First-principles data

DFT (r2SCAN) gives the ZrPtSi(10-10) surface in P-62m (20.8 Å thin film) a surface energy per unit area of 2.14 J m⁻².